Computed values

ZrSi3 (Pm-3m); PBEsol; ΔHf: -0.2 eV per atom
Co₃AlCu₃ (Imm2); LDA (remark: doubtful: it includes the strain energy of another functional's geometry); ΔHf: 0.0 eV per atom
Al₂Se₅ (C2/m); r2SCAN+rVV10; ΔHf: -0.7 eV per atom
NpPt₂ (Fd3̄m); PET-OMat-S (machine-learned potential); ΔHf: -0.6 eV per atom
ScSe5 (Cmcm); r2SCAN+D3(BJ); ΔHf: -0.7 eV per atom
Na₄Y₂ScInS₈ (C2/m); MACE-MPA-0 (machine-learned potential); ΔHf: -1.6 eV per atom
Nb₂Ni₃ (I4/mmm); RPA@r2SCAN; ΔHf: -0.1 eV per atom
Ge₂SnCl₇F (Cm); HSE06 (remark: doubtful: it includes the strain energy of another functional's geometry); ΔHf: -1.0 eV per atom
Li₇Ni₂ (P3̄1m); HSE06; ΔHf: 0.1 eV per atom
Sc4HfNi5 (P4/mmm); HSE06 (remark: doubtful: it includes the strain energy of another functional's geometry); ΔHf: -0.5 eV per atom
FeCo₄Mn (P6/mmm); PBEsol; ΔHf: 0.2 eV per atom
Zr₂Au₄Mg₃ (P3̄m1); PBEsol; ΔHf: -0.5 eV per atom
Co₃Pt (I4/mmm); PBEsol; ΔHf: 0.0 eV per atom
Al₂SnGeO₇ (Cm); MACE-MPA-0 (machine-learned potential); ΔHf: -2.3 eV per atom
Mg2PbHg2Te5 (R3m); PBEsol; ΔHf: -0.4 eV per atom
C₁₁H₂₀N₂O₃ (P1); optPBE-vdW (remark: doubtful: it includes the strain energy of another functional's geometry); ΔHf: -0.3 eV per atom
Zn₆S₄SeTe (P3m1); PBEsol+D3(BJ) (remark: doubtful: it includes the strain energy of another functional's geometry); ΔHf: -0.7 eV per atom
Sc₂Sn₃N₄ (P3̄m1); r²SCAN; ΔHf: -0.7 eV per atom
MgHg₃Se₃Te (P3m1); PET-MAD-S 1.6+D3(BJ) (machine-learned potential); ΔHf: -0.5 eV per atom
InSeCl (Pmmn); rev-vdW-DF2; ΔHf: -0.8 eV per atom
TiNi₄Al₅ (P4/mmm); r²SCAN; ΔHf: -0.7 eV per atom
Sc3InGaN5 (Imm2); PET-MAD-S 1.6 (machine-learned potential); ΔHf: -1.3 eV per atom
SrTaAsO₆ (P312); r²SCAN; ΔHf: -2.6 eV per atom
Ru₅Al₆ (Immm); optB88-vdW (remark: doubtful: it includes the strain energy of another functional's geometry); ΔHf: -0.6 eV per atom